Within LDA, AlBNP (P3m1) is found to have a density of states within about 0.2 eV of the Fermi level of 0.131 states/eV per atom.
CeAsP (#129) was studied in PBE+D3 (remark: doubtful), where its density of states within about 0.2 eV of the Fermi level equals 0.551 states/eV per atom.
gamma′-Fe₂Ni₂N (+1.2% biaxial strain in the (001) plane) was studied in GGA-PBEsol, where its density of states within about 0.2 eV of the Fermi level equals 0.917 states/eV per atom, its spin polarisation near the Fermi level equals -64.52 % and its largest spin moment on one atom equals 3.077 μB.
Within r²SCAN, SiC₃ (#25) (at 8 GPa) is found to have a density of states within about 0.2 eV of the Fermi level of 0.062 states/eV per atom.
CdZnSSe (#38) (on the lattice of PbZnSSe) was studied in LDA, where its density of states within about 0.2 eV of the Fermi level equals 0.234 states/eV per atom and its mean Fermi velocity equals 4.532 10⁵ m/s.
InAuO (#67) (at 9 GPa) was studied in GGA-PBE, where its density of states within about 0.2 eV of the Fermi level equals 0.114 states/eV per atom.
La₂FeAlO₆ (#123) was studied in GGA-PBE, where its density of states within about 0.2 eV of the Fermi level equals 0.269 states/eV per atom, its spin polarisation near the Fermi level equals -56.45 % and its largest spin moment on one atom equals 2.116 μB.
Within r²SCAN, AlPAs₂ (#164) is found to have a density of states within about 0.2 eV of the Fermi level of 0.219 states/eV per atom.
Within WC, In2GaNAs2 (Imm2) is found to have a density of states within about 0.2 eV of the Fermi level of 0.111 states/eV per atom.
PtPdTe₂S₂ (#6) was studied in rev-vdW-DF2, where its density of states within about 0.2 eV of the Fermi level equals 0.369 states/eV per atom.
Ru4GeSi (P-6m2) was studied in GGA-PBE, where its density of states within about 0.2 eV of the Fermi level equals 1.292 states/eV per atom, its spin polarisation near the Fermi level equals -34.32 % and its largest spin moment on one atom equals 0.603 μB.
Within WC, Cd₃STe₂ (#164) is found to have a density of states within about 0.2 eV of the Fermi level of 0.290 states/eV per atom.